Simulation summary

wurtzite aluminium nitride in P6_3mc, No. 186, lithium–titanium complex (LiAl–TiAl), q = +1, S = 1, approximate C1 symmetry by DD-PBE0 on HSE06 geometries (remark: the ground state is unsure) -> net spin on all the Al atoms 0.00 electrons, net spin on all the Li atoms 0.07 electrons, net spin on all the N atoms 1.93 electrons, net spin on all the Ti atoms 0.00 electrons
cubic diamond (carbon), aluminum–sulfur complex (AlC–SC), 0 charge state, S = 1/2, symmetry close to Cs by DD-PBE0 on HSE06 geometries -> net spin on all the Al atoms 0.00 electrons, net spin on all the C atoms 0.68 electrons, net spin on all the S atoms 0.32 electrons
sapphire (aluminium oxide), gallium–yttrium complex (GaAl–YAl), -1 charge state, S = 1/2, symmetry close to C1 by PBEsol on HSE06 geometries (remark: this charge is never the stable one) -> net spin on all the Al atoms 0.05 electrons, net spin on all the Ga atoms 0.37 electrons, net spin on all the O atoms 0.52 electrons, net spin on all the Y atoms 0.06 electrons
ZrSiO4 in I41/amd, Al on Si's site next to interstitial H, charge +1, spin 1/2, about C1 symmetry by PBEsol on HSE06 geometries -> net spin on all the Al atoms 0.00 electrons, net spin on all the H atoms 0.00 electrons, net spin on all the O atoms 1.04 electrons, net spin on all the Si atoms -0.01 electrons, net spin on all the Zr atoms -0.03 electrons